When Al₄PtCo₂Ru in Cmmm is calculated with PBEsol+DMFT, the largest paramagnetic-state d-shell local moment at long times is 0.221 μ_B and the largest instantaneous d-shell moment m_inst is 1.348 μ_B.
When the (1 1 0) surface plane of CuPt₃ in P4/mmm (film thickness 5.8 Å) is calculated with DFT-PBEsol, the theoretical band gap is 0.00 eV.
When Ge_Al in ordered Zr₃In₀.₅Al₀.₅ in Pm3̄ (sublattice concentration 1/4) is calculated with DFT (LDA) (remark: doubtful: it includes the strain energy of another functional's geometry), the substitution energy E_sub is -0.48 eV.
When neutral La_In in InLaF₆ in Fm3̄m (pure-element reservoirs, 32-atom supercell) is calculated with r2SCAN+D3(BJ), the defect formation energy is -4.61 eV.
When neutral Arᵢ in FeRbO₆I in P312 (27 atoms per supercell) is calculated with DFT-r2SCAN, the maximum host-atom displacement is 0.222 Å.
When In₄FeTi₇N₄ in P3̄m1 (middle impurity pair) is calculated with DFT-r2SCAN (remark: doubtful), the M_tot per cell is 5.534 μ_B.
When neutral In_Ir in InIr₂Ti₂ in P4/mbm (40 atoms per supercell) is calculated with r2SCAN+SOC, the D(E) averaged from about 0.4 eV below to about 0.4 eV above E_F is 0.515 states/eV per atom.
We ran DFT-HSE06 on Mo substituting for Si in Mg2SiO4 in Cmc21 (1 in 6) and found that its lattice parameter a is 2.807 Å, its lattice parameter b is 9.452 Å, its lattice constant c is 9.457 Å, its mean dopant-site bond length (CN = 6) is 2.009 Å and its relative change in mean atomic volume is 3.677 %.
When a two-dimensional structure of CdAt₂ in R3̄m (2 layers thick) is calculated with HSE06+D3, the CBM depth below vacuum is 3.80 eV.
When In₂AgCa₃ in P4/mmm is calculated with vdW-DF3-opt2, the theoretical band gap is 0.00 eV.
We ran DFT-HSE06 on Cl substituting for B (site 1 of 3) in Ta3W3B4 in Cm (1 in 12) and found that its substitution energy E_sub is 6.20 eV.
We ran r2SCAN+rVV10 on the (1 1 0) surface plane of GaNiSc₂ in P4/mmm (film thickness 4.5 Å) and found that its surface energy per unit area is 1.57 J/m2.